First-principles data

Calculations on Zn2NI (space group Pnma) with HSE06 yield an electronic permittivity of 5.57, a refractive index of 2.36, a birefringence of 0.074, a reflectance below the gap of 0.164 and an electronic polarisability of 11.4 Å³ per formula unit.
With r2SCAN, we obtain for YAuO3 (space group P2_1/m) (for T = 300 K) a lattice thermal conductivity of 15 W/(m K), an isotopically pure lattice thermal conductivity of 15 W/(m K), a lattice thermal conductivity in 100 nm grains of 9.0 W/(m K), a lattice thermal diffusivity of 5.9 mm²/s, an isochoric heat capacity of 2.53 MJ/(m³ K) and a heat capacity weighted anharmonic linewidth percent of frequency of 1.2.
With HSE06 with spin–orbit coupling, we obtain for p-type conduction in K4ZnP2 (space group R-3m) a Seebeck coefficient at 600 K (doping 1e+18 per cm³) of 803 μV/K, a Seebeck coefficient at 600 K (doping 1e+19 per cm³) of 605 μV/K, a Seebeck coefficient at 600 K (doping 1e+20 per cm³) of 406 μV/K and a Seebeck coefficient at 600 K (doping 1e+21 per cm³) of 206 μV/K.
Calculations on Ag2BeGeSe4 (space group I-4) with r2SCAN with spin–orbit coupling (remark: The undoped crystal's own electrons and holes change the coefficient by 10 μV/K or more up to 10¹⁸ per cm³ at 900 K, and the second set's often at heavier doping and lower temperature too. Those values hang on the gap, and on giving electrons and holes the same relaxation time. r2SCAN usually makes a gap too narrow. HSE06 gives these bands a gap of 1.63 eV) yield a undoped Seebeck coefficient (600 K) of -642 μV/K and a undoped Seebeck coefficient (900 K) of -437 μV/K.
With r2SCAN and r2SCAN+rVV10, we obtain for ordered Mg0.5Hg0.25Zn0.25Se (space group I-42m) (remark: signs depend on the cell's orientation) an electrons' part of the Pockels coefficient (r63) of 2.32 pm/V and an electrons' part of the Pockels coefficient (r41) of 2.50 pm/V.
Calculations on Ca2MoN3 (space group P-1) (for T = 300 K) with r2SCAN yield a frequency below which heat is carried (50%) of 67 cm-1 and a frequency below which heat is carried (90%) of 239 cm-1.
Calculations on K3BaCu7S6 (space group C2/m) with r2SCAN with spin–orbit coupling (remark: The undoped crystal's own electrons and holes change the coefficient by 10 μV/K or more up to 10¹⁸ per cm³ at 300 K, up to 10¹⁹ at 600 K and up to 10²⁰ at 900 K, and the second set's often at heavier doping and lower temperature too. Those values, of which some even have their sign reversed, hang on the gap, and on giving electrons and holes the same relaxation time. r2SCAN usually makes a gap too narrow. HSE06 gives these bands a gap of 1.12 eV) yield a undoped conductivity over relaxation time (best conducting, 300 K) of 0.010 ×10¹⁸ per Ω m s, a undoped conductivity over relaxation time (best conducting, 600 K) of 0.56 ×10¹⁸ per Ω m s, a undoped conductivity over relaxation time (best conducting, 900 K) of 2.5 ×10¹⁸ per Ω m s, a undoped conductivity over relaxation time (second, 300 K) of 0.010 ×10¹⁸ per Ω m s, a undoped conductivity over relaxation time (second, 600 K) of 0.55 ×10¹⁸ per Ω m s and a undoped conductivity over relaxation time (second, 900 K) of 2.4 ×10¹⁸ per Ω m s.
Calculations on Mn2Os(CN)6 (space group P-31m) with r2SCAN yield a rms displacement at 298 K (N, c) of 0.112 Å and a rms displacement at 298 K (N, perpendicular to c) of 0.121 Å.
Calculations on Ca2Pd3Ge (space group R-3m) with r2SCAN with spin–orbit coupling (remark: The undoped crystal's own electrons and holes change the coefficient by 10 μV/K or more up to 10²¹ per cm³ at 300 K, up to 10²¹ at 600 K and up to 10²¹ at 900 K, and the second set's often at heavier doping and lower temperature too. Those values, of which some even have their sign reversed, hang on the overlap, and on giving electrons and holes the same relaxation time) yield a undoped carriers of each sign (300 K) of 1.7e+21 per cm³, a undoped carriers of each sign (600 K) of 1.8e+21 per cm³ and a undoped carriers of each sign (900 K) of 2e+21 per cm³.
Calculations on LaAgO2 (space group P6_3/mmc) (for T = 300 K) with r2SCAN yield a lattice thermal conductivity of 11 W/(m K), an isotopically pure lattice thermal conductivity of 11 W/(m K), a lattice thermal conductivity in 100 nm grains of 5.9 W/(m K), a lattice thermal diffusivity of 5.8 mm²/s, an isochoric heat capacity of 1.84 MJ/(m³ K) and a heat capacity weighted anharmonic linewidth percent of frequency of 2.5.
Calculations on A-site-ordered perovskite SrCu3Ti4O12 with r2SCAN yield a mean on site force constant (Sr) of 173 N/m, a mean on site force constant (Cu) of 193 N/m, a mean on site force constant (Ti) of 265 N/m and a mean on site force constant (O) of 191 N/m.
Calculations on Tl2MnSnTe4 (space group I-42m) with r2SCAN+rVV10 yield a rms displacement at 298 K (Tl, c) of 0.183 Å, a rms displacement at 298 K (Tl, perpendicular to c) of 0.211 Å, a rms displacement at 298 K (Mn, c) of 0.117 Å, a rms displacement at 298 K (Mn, perpendicular to c) of 0.165 Å, a rms displacement at 298 K (Sn, c) of 0.110 Å and a rms displacement at 298 K (Sn, perpendicular to c) of 0.138 Å.